Computed values

We ran r2SCAN on Ca3NbAu4 (P4/mmm) and found that its atomic volume is 21.8 Å^3/atom.
When C2H3As (Cmc21) is calculated with r²SCAN+D3(BJ), the atomic volume is 13.9 Å^3/atom.
When Cd3HgS3Se (P4/mmm) is calculated with PET-OMat-S (machine-learned potential), the atomic volume is 21.8 Å^3/atom.
When Ge4OF6 (R3) is calculated with r²SCAN+rVV10, the atomic volume is 19.4 Å^3/atom.